We ran r²SCAN+rVV10 on an As atom occupying a Zn lattice site (AsZn) in zinc telluride (P6_422, hexagonal) (substitution level 1/12) and found that its theoretical ε(lowest unoccupied) − ε(highest occupied) is 0.160 eV.

We ran OFR2 on a Si atom occupying a Ga lattice site (SiGa) (site 3 of 4) in Ga2AlAsSb2 (Pm, monoclinic) (substitution level 1/8) and found that its theoretical ε(lowest unoccupied) − ε(highest occupied) is 0.000 eV.

When a Sn atom occupying an In lattice site (SnIn) (next to 3 As and 1 P) in In2Ga3PAs4 (Cm, monoclinic) (substitution level 1/6) is calculated with WC, the theoretical ε(lowest unoccupied) − ε(highest occupied) is 0.000 eV.

We ran DFT-HSE06 on Pb13SbSn2S16 (P1, triclinic) and found that its theoretical ε(lowest unoccupied) − ε(highest occupied) is 0.000 eV.

We ran DFT-PBEsol on a neutral vacant Ge site (VGe) in PtGeTe (P2_13, cubic) (24-site supercell) and found that its theoretical ε(lowest unoccupied) − ε(highest occupied) is 0.190 eV and its theoretical maximum bandgap in the neighbourhood of the Fermi energy is 0.207 eV.

We ran DFT-HSE06 on a Mo atom occupying a Nb lattice site (MoNb) (site 1 of 6) in Nb4AsP3 (Pmm2, orthorhombic) (substitution level 1/16) and found that its theoretical ε(lowest unoccupied) − ε(highest occupied) is 0.000 eV.

When a neutral vacant N site (VN) (site 4 of 4) in Al3GaN4 (P3m1, trigonal) (32-site supercell) is calculated with DFT-HSE06, the theoretical ε(lowest unoccupied) − ε(highest occupied) is 0.000 eV.

We ran GW (G₀W₀@r²SCAN) on a neutral Sr-on-Tl antisite defect (SrTl) (site 2 of 2) in SrTl2SnCl6 (R3, rhombohedral) (30-site supercell) and found that its theoretical ε(lowest unoccupied) − ε(highest occupied) is 2.736 eV.

When an In atom occupying a Hg lattice site (InHg) (site 4 of 4) in Hg4Zn3Te7 (Cm, monoclinic) (substitution level 1/12) is calculated with optB88-vdW, the theoretical ε(lowest unoccupied) − ε(highest occupied) is 0.000 eV.

When a Nd atom occupying a La lattice site (NdLa) in rhombohedral lanthanum gallium oxide (Nd doping level: 12.5%) is calculated with DFT-r2SCAN, the theoretical ε(lowest unoccupied) − ε(highest occupied) is 2.226 eV.

When a neutral vacant Ge site (VGe) (next to 3 Ge and 1 Si) in SnGe5Si2 (Pmm2, orthorhombic) (32-site supercell) is calculated with DFT-r2SCAN, the theoretical ε(lowest unoccupied) − ε(highest occupied) is 0.000 eV.

When a Cl atom occupying a Te lattice site (ClTe) (site 3 of 3) in Hg5SSeTe3 (Cm, monoclinic) (substitution level 1/9) is calculated with DFT-HSE06, the theoretical ε(lowest unoccupied) − ε(highest occupied) is 0.000 eV.

We ran HSEsol on a neutral Al-on-As antisite defect (AlAs) (site 5 of 7) in InGa4Al2As7 (R3m, rhombohedral) (42-site supercell) (remark: doubtful: the moment doesn't fit the electron count, so bands are partly filled on this k-mesh) and found that its theoretical ε(lowest unoccupied) − ε(highest occupied) is 0.000 eV, its net μ_spin per cell is 1 Bohr magnetons and its largest atomic spin magnetic moment is 0.120 Bohr magnetons.

We ran rev-vdW-DF2 on Ta3Al2C (P4132) and found that its theoretical ε(lowest unoccupied) − ε(highest occupied) is 0.000 eV.

We ran DFT-HSE06 on a neutral vacant Ga site (VGa) (site 3 of 5) in InGa5As3Sb3 (Pmm2, orthorhombic) (24-site supercell) and found that its theoretical ε(lowest unoccupied) − ε(highest occupied) is 0.000 eV.

When a Pb atom occupying an In lattice site (PbIn) (site 3 of 3) in In6AlPSb6 (P1, triclinic) (substitution level 1/12) is calculated with DFT (LDA), the theoretical ε(lowest unoccupied) − ε(highest occupied) is 0.000 eV.